| Formula | Space group | Theory | Result | expt. |
|---|---|---|---|---|
| fcc elemental gallium | - | DFT (r2SCAN) | crystal density 6.49 g/cm3; crystal binding energy relative to isolated atoms 2.70 eV per atom; density of states at the Fermi energy 0.40 per eV per atom | Ga (Cmce): cohesive energy = 272 kJ/mol; Ga (complex, Cmce): density = 5.91 g/cm³ (298 K) |
| Zn2VO9As2 | Cc, no. 9 | r²SCAN+U+rVV10 | crystal density 4.14 g/cm3; energy relative to the most stable decomposition products 58 meV atom⁻¹ | - |